Formula & System & Method & Remark & out-of-plane polar cation–anion displacement δ$_{z}$ in cation plane 1 [angstrom] & out-of-plane polar cation–anion displacement δ$_{z}$ in cation plane 2 [angstrom] & out-of-plane polar cation–anion displacement δ$_{z}$ in cation plane 3 [angstrom] & out-of-plane polar cation–anion displacement δ$_{z}$ in cation plane 4 [angstrom] & out-of-plane polar cation–anion displacement δ$_{z}$ in cation plane 5 [angstrom] & out-of-plane polar cation–anion displacement δ$_{z}$ in cation plane 6 [angstrom] \\
\hline
tetragonal (P4mm) PbTiO$_{3}$(001) sandwiched between short-circuited Fe(001) electrodes & 17 cation planes thick, ending in TiO2, bcc Fe strained to fit the film, abrupt single-domain model, planes counted from the interface that the polarization points away from & r2SCAN+rVV10 & not checked against measurements & 0.36 & 0.40 & 0.32 & 0.42 & 0.31 & 0.42 \\
short-circuited Ir/o-Hf$_{0.5}$Zr$_{0.5}$O$_{2}$/Ir heterostructure (polar Pca2_1 phase, all layers (111)-oriented) & 6 cation planes thick, ordered alloy, fcc Ir strained to fit the film, abrupt single-domain model, polarization counted from cubic fluorite, with 1/2 F added for each outermost cation at its top interface, polarized toward the top interface, planes counted from the interface that the polarization points away from & r2SCAN+rVV10 & not checked against measurements & 0.15 & 0.20 & 0.19 & 0.20 & 0.20 & 0.10 \\
shorted metal-insulator-metal capacitor with RuAl(110) electrodes and a wurtzite AlN(0001) dielectric & 8 cation planes thick, CsCl-type RuAl strained to fit the film, abrupt single-domain model, polarized from bottom to top, with one N vacancy in the outermost layer at the top interface, one per 83 Å², neutral cell, planes counted from the interface that the polarization points away from & r2SCAN+rVV10 & not checked against measurements; the electrode is strained by up to 6.2%; an electrode reconstructed & 0.57 & 0.58 & 0.58 & 0.58 & 0.58 & 0.58 \\
shorted MIM structure with nickel-terminated NiAl(001) plates and a (001)-oriented P4mm PbZr$_{0.5}$Ti$_{0.5}$O$_{3}$ insulator & 17 cation planes thick, ending in PbO, ordered alloy, CsCl-type NiAl strained to fit the film, abrupt single-domain model, planes counted from the interface that the polarization points away from & r2SCAN+rVV10 & not checked against measurements & 0.50 & 0.29 & 0.46 & 0.33 & 0.45 & 0.34 \\
ferroelectric o-phase (Pca21) HfO$_{2}$ (111) layer between two grounded Ru (0001) contacts & 6 cation planes thick, hcp Ru strained to fit the film, abrupt single-domain model, polarization counted from cubic fluorite, polarized from bottom to top, with one O vacancy just above cation plane 1 from the bottom (by its place in the cubic fluorite), on a site that is threefold in the bulk, one per 45 Å², neutral cell, planes counted from the interface that the polarization points away from & r2SCAN+rVV10 & not checked against measurements; the vacancy moved to another sort of site, and these values are for that one & 0.14 & 0.18 & 0.18 & 0.18 & 0.18 & 0.23 \\
wurtzite-phase Al$_{0.67}$Sc$_{0.33}$N (0001) layer between two grounded Ti-terminated TiN (111) contacts & 8 cation planes thick, ordered alloy with zigzag chains of the rarer cation, rock-salt TiN strained to fit the film, single domain, with 1/3 O added for each outermost cation at its top interface, polarized away from the top interface, planes counted from the interface that the polarization points away from & r2SCAN+rVV10 & not checked against measurements; the electrode is strained by up to 5.6%; an interface reacted & 1.01 & 0.58 & 0.55 & 0.57 & 0.57 & 0.56 \\